Q: What does r²SCAN give for orthorhombic AgZnGaSe3 (C2221, No. 20) (temperature: 300)?
A: The r2SCAN BTE lattice thermal conductivity along c at 300 K is 1.74 W m-1 K-1.

Task: estimate the r²SCAN+rVV10 result for tetragonal MgCdZn2Se4 (I-4, No. 82) (temperature: 300).
Answer: r2SCAN BTE lattice thermal conductivity along c at 300 K 6.59 W m-1 K-1

Task: estimate the r²SCAN result for orthorhombic ordered Ga0.5Al0.5N (Pna21, No. 33) (temperature: 300).
Answer: r2SCAN BTE lattice thermal conductivity along c at 300 K 111.11 W m-1 K-1

Task: estimate the r²SCAN+rVV10 result for rhombohedral AlGeTe3 (R-3, No. 148) (temperature: 300).
Answer: r2SCAN BTE lattice thermal conductivity along c at 300 K 1.14 W m-1 K-1

Q: What does r²SCAN+rVV10 give for ScInTe3 (R3m) (temperature: 300, grain: 1)?
A: The r2SCAN BTE lattice thermal conductivity along c at 300 K is 1.47 W m-1 K-1.

Task: estimate the r²SCAN result for Sc2UO6 (P321) (temperature: 300).
Answer: r2SCAN BTE lattice thermal conductivity along c at 300 K 3.85 W m-1 K-1

Task: estimate the r²SCAN+rVV10 result for Mg4ZnSe5 (P21) (temperature: 300).
Answer: r2SCAN BTE lattice thermal conductivity along c at 300 K 10.90 W m-1 K-1

Q: What does r²SCAN give for dolomite CaMg(CO3)2 (temperature: 300)?
A: The r2SCAN BTE lattice thermal conductivity along c at 300 K is 6.26 W m-1 K-1.
Measurements on it find a thermal conductivity of 4.3 W/(m K) (dolomite, single crystal, along c, 298 K).

Q: What does r²SCAN+rVV10 give for orthorhombic Hg2ZnTe3 (Imm2, No. 44) (temperature: 300)?
A: The r2SCAN BTE lattice thermal conductivity along c at 300 K is 0.78 W m-1 K-1.

Q: What does r²SCAN give for monoclinic Cd2ScSbO6 (P21/c, No. 14) (temperature: 300)?
A: The r2SCAN BTE lattice thermal conductivity along c at 300 K is 4.09 W m-1 K-1.

Task: estimate the r²SCAN+rVV10 result for Li2HfP2 (P-4m2) (temperature: 300).
Answer: r2SCAN BTE lattice thermal conductivity along c at 300 K 4.89 W m-1 K-1

Task: estimate the r²SCAN+rVV10 result for tetragonal ordered Mg0.8Zn0.2O (I4/m, No. 87) (temperature: 300).
Answer: r2SCAN BTE lattice thermal conductivity along c at 300 K 20.32 W m-1 K-1

Q: What does r²SCAN+rVV10 give for ZnTe (F-43m) (temperature: 300)?
A: The r2SCAN BTE lattice thermal conductivity along c at 300 K is 20.55 W m-1 K-1.
Experimentally, it has a thermal conductivity of 0.18 W/(cm K) (cubic, 300 K).

Task: estimate the r²SCAN+rVV10 result for orthorhombic RbTlTiO3 (Pnma, No. 62) (temperature: 300).
Answer: r2SCAN BTE lattice thermal conductivity along c at 300 K 0.72 W m-1 K-1